Calculated properties

| formula | symmetry | system | observed | theory | result |
|---|---|---|---|---|---|
| KF | Pm-3m, #221 | Br at the F position (BrF), 1-in-16 replacement | undoped KF (rocksalt, Fm-3m): band gap = 10.7 eV | evGW0@r²SCAN | calculated widest gap in the density of states around E<sub>F</sub> 9.701 eV; calculated energy separation between the highest filled and lowest empty states 9.701 eV |
| GaAl4P2As3 | Imm2 | (100) surface, 7.9 Å film | - | PBEsol | ionisation energy 5.40 eV |
| Ni<sub>3</sub>Fe<sub>5</sub> | Cmmm, #65 | neutral Ni monovacancy (VNi) (next to 10 Fe and 2 Ni), simulation box of 32 atoms | - | PBEsol | density of states within about 0.4 eV of the Fermi energy 1.199 states/eV per atom; spin polarisation of the electronic states near the Fermi level -15.05 %; total spin moment m<sub>s</sub> of the cell 55.26 Bohr magnetons; maximum local spin moment 2.525 Bohr magnetons |
| Na3AuO2 | P42/mnm | - | - | r²SCANh | calculated widest gap in the density of states around E<sub>F</sub> 2.798 eV; calculated energy separation between the highest filled and lowest empty states 2.798 eV |